Computed values

Measurements on Ga0.5In0.5As (alloy, F-43m) find a band gap of 0.72 eV (polycrystal, 300 K, direct, n = 5e16 to 2.5e18 cm-3, photoconductivity). PBE0 predicts that CuAu-type InGaAs2 has a calculated lowest direct bandgap of 1.011 eV. HSE06 predicts that a 2D form of boron nitride (under an in-plane biaxial strain of +0.8%) has a calculated VBM–CBM gap of 5.6 eV. When SrRuO3 (perovskite, Pnma) at ambient pressure is measured, the ordered moment is 1.4 μB (for Ru, neutron diffraction). PBE gives cubic perovskite SRO (at 5 GPa) a DOS within ~0.2 eV of E_F of 0.536 states/eV per atom, a degree of spin polarisation around E_F of 4.17 % and a largest local magnetic moment (spin contribution) of 0.816 Bohr magnetons. PET-MAD-S 1.6 (machine-learned potential) gives In2AlP2As in P3m1 a Hill-averaged shear modulus G_H of 32.77 GPa, an isotropic Young's modulus in the Voigt–Reuss–Hill (VRH) scheme of 84.32 GPa, a C11 of 114.4 GPa, a C12 of 44.99 GPa, a C13 of 35.89 GPa and a C33 of 130.8 GPa. LAK gives MoSSe in P-3m1 (P-3m1 ordering, 10% unlike pairs) (remark: doubtful: it includes the strain energy of another functional's geometry) a relative energy taking the P-6m2 atomic ordering with 30% unlike-species pairs as zero of -2.413 meV/atom. PBE gives Mn2AlGa2 in Cmmm a volume per atom of 14 Å^3/atom. PBE gives LiCrRu2 in Fm-3m a C44 of 79.41 GPa, a Poisson's ratio ν_H in the Hill approximation of 0.342, a v_L (polycrystal) of 5.946 km/s, an aggregate shear-wave velocity V_S of 2.917 km/s and an elastic Debye temperature θ_D of 421.9 K. GLLB-SC gives SnZnO2 in P4mm (at 3 GPa) (remark: doubtful) a hole conductivity effective mass (directional harmonic mean) of 0.587 m0. When unstrained SrTiO3 (Pm-3m) is measured, the electronic permittivity is 6.1 (refractive index squared). LDA gives SrTiO3 in Amm2 (+0.8% uniaxial strain along [100]) (remark: doubtful: the cell may not be fully relaxed) a direction-averaged optical dielectric constant of 6.284. PET-MAD-S 1.6 (machine-learned potential) gives TiCrCSi in R3m (at 6 GPa) a volume per atom of 11 Å^3/atom. PBEsol predicts that ScPb2TaO6 in Amm2 (ε_biax = +2% in the (001) plane, all other strains zero) has a calculated VBM–CBM gap of 2.8 eV. HSE06@PBE predicts that Na6AsPSe8 in P-4 (+1.5% biaxial strain in the (001) plane, other dimensions held) has a calculated VBM–CBM gap of 1.6 eV. LDA gives RbBiF4 in R-3m a formation energy per atom of -2.9 eV atom⁻¹. LDA gives Sr2HfZrO6 in I4/m a volume per atom of 13 Å^3/atom. Measurements on unstrained MnNiO3 (R-3) find an ordered moment of 2.2 μB (for Mn, neutron diffraction). PBE+U gives ilmenite-type MnNiO3 (-0.8% equibiaxial strain in (11-20)) a largest local magnetic moment (spin contribution) of 2.913 Bohr magnetons. GLLB-SC predicts that phosphorus pentafluoride in P6_3/mmc (+2.25% [1-100]/[0001] shear strain) has a CBM effective mass of 0.86 m0. RPBE predicts that Ba2ZrTiO6 in P4/mmm (remark: doubtful: it includes the strain energy of another functional's geometry) has a formation energy per atom of -2.9 eV atom⁻¹. optB86b-vdW predicts that Pd2CoNiGe2 in P-6m2 (remark: doubtful: it includes the strain energy of another functional's geometry) has a formation energy per atom of -0.3 eV atom⁻¹. r2SCAN+D3(BJ)-ATM+SOC predicts that InGaAl2N4 in P-6m2 (at 4 GPa) has a CBM effective mass of 0.20 m0. PBE gives RuOS in Cmmm a ρ_calc of 5.979 g/cm^3, a ⟨d_NN⟩ of 2.105 Å, an a of 6.346 Å, a unit-cell parameter b of 7.814 Å, a lattice parameter c of 3.341 Å and a Ru-site bond distance averaged over the first neighbor shell of 2.099 Å. r2SCAN predicts that HfZrN in Cmmm (-1% uniaxial strain along [010]) has a volume per atom of 16 Å^3/atom. PBE predicts that HfZrNb2O8 in P-4m2 (+2% biaxial strain in the (001) plane, other dimensions held) (remark: doubtful: the average over energy may be far from the value at the Fermi level itself, and can even change the other way) has a DOS within ~0.4 eV of E_F of 0.505 states/eV per atom. rSCAN predicts that PdNi5Sn2 in Pmm2 (remark: doubtful: it includes the strain energy of another functional's geometry) has a formation energy per atom of -0.2 eV atom⁻¹. PBEsol predicts that BaSrFeBiO6 in F-43m (at 6 GPa) (remark: not the ground state) has a magnetic moment per atom of 0.3 μB/atom.